DFT results

Task: estimate the GGA-PBEsol result for FeCu3C6N6 in P-31m.
Answer: D(E) averaged from about 0.4 eV below to about 0.4 eV above EF 0.488 states/eV per atom, spin polarization ratio near the Fermi energy -34.00 % and largest local magnetic moment (spin contribution) 0.486 Bohr magnetons

Task: estimate the rVV10 result for Na2PtI2Br4 in P-1 (remark: doubtful).
Answer: orientationally averaged effective hole mass (harmonic average) 0.768 m_e

Q: What does HISS give for Pb2BiSbSe5 in Cm (cell parameters taken from Sn2BiSbSe5)?
A: The calculated band gap is 0.95 eV.

Task: estimate the SCAN+rVV10 result for ordered Si0.5Sn0.5 in Imm2 ([001] axis strained uniaxially by -4.5%).
Answer: strain energy 13.21 meV atom⁻¹ and uniaxial stress (+ tensile, − compressive) -3.074 GPa